DFT results

At the r2SCAN level, ordered In₀.₇₅Ga₀.₂₅ in P4/mmm, #123 shows a volumetric mass density of 7.09 g/cm³.